DFT results

Task: estimate the RPBE ΔSCF on r2SCAN+rVV10 geometries result for a Si atom (in C2H6ClSi; bonded to 2 C and Cl, and to 2 Ru of the surface) of reacted SiMe2Cl2 (split into C2H6ClSi (on Ru) and Cl (on Ru)) on adsorbate-free Ru(0001) (adsorbed at a surface density of 0.99 × 10¹⁴ per cm²) (remark: not checked against measurements; other products may be lower).
Answer: core-level Si 2p3/2 binding-energy shift (relative to Si bonded to 2 C and 2 Cl in gaseous SiMe2Cl2, after adding the adsorbate-free surface's work function) -2.87 eV